| crystal | system | functional | remark | log10 of the uptake rate on H-terminated Si(110) over that on SiO2 (400 °C) | log10 of the uptake rate on H-terminated Si(110) over that on SiO2 (500 °C) | log10 of the uptake rate on H-terminated Si(110) over that on SiO2 (600 °C) |
|---|---|---|---|---|---|---|
| Si(110), with one H on each top Si atom versus amorphous SiO2 with 4.1 OH per nm² | initial uptake of SiH4 with no inhibitor, p$_{precursor}$ = 10 Pa | transition-state theory on ωB97M-V//r2SCAN+rVV10 (no better than guessing on published processes) | r2SCAN+rVV10 missed its lab check on sticking probabilities; first steps on ideal surfaces, not a film's selectivity; one patch of a glass that a learned potential made; the slab has a lower form; this approach missed its lab check on selectivity; uptake on H-terminated Si(110) may be too low | -8.8 | -7.4 | -6.3 |